According to r2SCAN meta-GGA, MgZrPt2Zn2 in P-3m1, No. 164 has a first-neighbor distance r(Pt–Zn) of 2.52 Å, a first-neighbor distance r(Mg–Zn) of 2.85 Å and a first-neighbor distance r(Zr–Pt) of 2.93 Å.
According to r2SCAN meta-GGA, YMn6Ge6 in Immm, No. 71 has a minimum Ge–Ge interatomic distance of 2.50 Å, a first-neighbor distance r(Mn–Ge) of 2.50 Å and a first-neighbor distance r(Y–Ge) of 2.82 Å.
According to r2SCAN+rVV10, ordered AgSn0.5Ge0.5Se2 in Pmn21, No. 31 has a first-neighbor distance r(Ge–Se) of 2.35 Å, a first-neighbor distance r(Ag–Se) of 2.64 Å and a first-neighbor distance r(Sn–Se) of 2.72 Å.
At the r2SCAN+rVV10 level, C6H8BaO10S2 in P-1, No. 2 shows a first-neighbor distance r(H–O) of 0.97 Å, a first-neighbor distance r(H–C) of 1.08 Å, a first-neighbor distance r(C–O) of 1.34 Å, a minimum C–C interatomic distance of 1.39 Å, a first-neighbor distance r(O–S) of 1.45 Å and a first-neighbor distance r(Ba–O) of 2.70 Å.
According to r2SCAN+U, Ca2NiPtO6 in C2/m, No. 12 has a first-neighbor distance r(Pt–O) of 1.96 Å, a first-neighbor distance r(Ni–O) of 2.01 Å and a first-neighbor distance r(Ca–O) of 2.28 Å.
At the r2SCAN+rVV10 level, Cs2BaI4 in C2/m, No. 12 shows a first-neighbor distance r(Ba–I) of 3.40 Å and a first-neighbor distance r(Cs–I) of 3.87 Å.
At the r2SCAN meta-GGA level, FrSmO2 in R-3m, No. 166 shows a first-neighbor distance r(Sm–O) of 2.40 Å and a first-neighbor distance r(Fr–O) of 3.17 Å.
According to r2SCAN+rVV10, C11H21O2P in P-1, No. 2 has a first-neighbor distance r(H–O) of 1.00 Å, a first-neighbor distance r(C–H) of 1.09 Å, a first-neighbor distance r(C–O) of 1.33 Å, a minimum C–C interatomic distance of 1.37 Å, a first-neighbor distance r(H–P) of 1.42 Å and a first-neighbor distance r(P–O) of 1.50 Å.
At the r2SCAN meta-GGA level, Sr2CaRuO6 in P21/c shows a first-neighbor distance r(Ru–O) of 1.91 Å, a first-neighbor distance r(Ca–O) of 2.26 Å and a first-neighbor distance r(Sr–O) of 2.52 Å.
According to r2SCAN+rVV10, Cs3PmU2S6 in C2/m, No. 12 has a first-neighbor distance r(U–S) of 2.83 Å, a first-neighbor distance r(Pm–S) of 2.85 Å and a first-neighbor distance r(Cs–S) of 3.48 Å.
According to r2SCAN meta-GGA, Fr2KInF6 in Fm-3m, No. 225 has a first-neighbor distance r(In–F) of 2.09 Å, a first-neighbor distance r(K–F) of 2.58 Å and a first-neighbor distance r(Fr–F) of 3.31 Å.
According to r2SCAN meta-GGA, SrScPt in P4/nmm has a first-neighbor distance r(Sc–Pt) of 2.72 Å and a first-neighbor distance r(Sr–Pt) of 3.46 Å.
According to r2SCAN meta-GGA, CaIrGaAl in C2/m has a first-neighbor distance r(Ir–Al) of 2.50 Å, a first-neighbor distance r(Ir–Ga) of 2.56 Å and a first-neighbor distance r(Ca–Ir) of 2.91 Å.
According to r2SCAN meta-GGA, Na14Cd2O9 in P-3, No. 147 has a first-neighbor distance r(Cd–O) of 2.20 Å and a first-neighbor distance r(Na–O) of 2.27 Å.
At the r2SCAN meta-GGA level, FeIn3 in P42/mnm, No. 136 shows a minimum Fe–Fe interatomic distance of 2.48 Å and a first-neighbor distance r(Fe–In) of 2.65 Å.
According to r2SCAN+rVV10, POF in P21, No. 4 has a first-neighbor distance r(P–F) of 1.59 Å and a first-neighbor distance r(P–O) of 1.61 Å.
At the r2SCAN meta-GGA level, Li4MgPt2In in P-4m2, No. 115 shows a minimum Li–Li interatomic distance of 2.69 Å, a first-neighbor distance r(Li–Mg) of 2.69 Å, a first-neighbor distance r(Li–Pt) of 2.71 Å and a first-neighbor distance r(Pt–In) of 2.73 Å.
According to r2SCAN+rVV10, C12H13ClN2O4 in P21 has a first-neighbor distance r(H–O) of 0.98 Å, a first-neighbor distance r(H–N) of 1.01 Å, a first-neighbor distance r(C–H) of 1.08 Å, a first-neighbor distance r(C–O) of 1.26 Å, a first-neighbor distance r(C–N) of 1.33 Å and a minimum C–C interatomic distance of 1.36 Å.
According to r2SCAN meta-GGA, CaPd2Al3 in Cmcm, No. 63 has a first-neighbor distance r(Pd–Al) of 2.50 Å and a first-neighbor distance r(Ca–Al) of 3.22 Å.
According to r2SCAN meta-GGA, HfZr9Zn2 in P4/mmm has a minimum Zr–Zr interatomic distance of 3.05 Å, a first-neighbor distance r(Zr–Zn) of 3.06 Å and a first-neighbor distance r(Hf–Zr) of 3.12 Å.
According to r2SCAN+rVV10, C16H18N4Na2O12V2 in P-1, No. 2 has a first-neighbor distance r(O–H) of 0.97 Å, a first-neighbor distance r(C–H) of 1.08 Å, a first-neighbor distance r(C–N) of 1.30 Å, a first-neighbor distance r(C–O) of 1.30 Å, a minimum C–C interatomic distance of 1.38 Å and a first-neighbor distance r(V–O) of 1.62 Å.
According to r2SCAN meta-GGA, Mg4GaBi2 in P1 has a first-neighbor distance r(Mg–Ga) of 2.73 Å, a first-neighbor distance r(Mg–Bi) of 2.94 Å and a first-neighbor distance r(Ga–Bi) of 2.95 Å.
According to r2SCAN+U, BaHo2NiO5 in Immm, No. 71 has a first-neighbor distance r(Ni–O) of 1.88 Å, a first-neighbor distance r(Ho–O) of 2.23 Å and a first-neighbor distance r(Ba–O) of 2.86 Å.
According to r2SCAN meta-GGA, PaSc3Tc3 in R3m has a first-neighbor distance r(Pa–Tc) of 2.45 Å and a first-neighbor distance r(Sc–Tc) of 2.75 Å.
At the r2SCAN meta-GGA level, NaGdTi2O6 in Pmn21, No. 31 shows a first-neighbor distance r(Ti–O) of 1.88 Å, a first-neighbor distance r(Na–O) of 2.29 Å and a first-neighbor distance r(Gd–O) of 2.32 Å.
At the r2SCAN meta-GGA level, ScHfPtCu in F-43m, No. 216 shows a first-neighbor distance r(Hf–Pt) of 2.83 Å, a first-neighbor distance r(Sc–Cu) of 2.83 Å and a first-neighbor distance r(Sc–Pt) of 2.83 Å.
According to r2SCAN meta-GGA, MgPt2Si2 in C2/m, No. 12 has a minimum Si–Si interatomic distance of 2.41 Å, a first-neighbor distance r(Pt–Si) of 2.44 Å and a first-neighbor distance r(Mg–Pt) of 2.80 Å.
At the r2SCAN+U level, K3Fe2O4 in Fdd2, No. 43 shows a first-neighbor distance r(Fe–O) of 1.89 Å and a first-neighbor distance r(K–O) of 2.64 Å.
According to r2SCAN meta-GGA, Sr3Pd6In2 in Im-3m has a first-neighbor distance r(Pd–In) of 2.72 Å and a first-neighbor distance r(Sr–Pd) of 3.10 Å.
At the r2SCAN meta-GGA level, La5Ni2In4 in Pbam, No. 55 shows a first-neighbor distance r(Ni–In) of 2.86 Å, a first-neighbor distance r(La–Ni) of 2.91 Å and a first-neighbor distance r(La–In) of 3.35 Å.
At the r2SCAN meta-GGA level, TaMoCo6 in P-6m2 shows a minimum Co–Co interatomic distance of 2.44 Å, a first-neighbor distance r(Mo–Co) of 2.55 Å and a first-neighbor distance r(Ta–Co) of 2.55 Å.
According to r2SCAN meta-GGA, La2Cu3AuGe4 in P-4m2 has a first-neighbor distance r(Cu–Ge) of 2.42 Å, a first-neighbor distance r(Au–Ge) of 2.57 Å and a first-neighbor distance r(La–Ge) of 3.27 Å.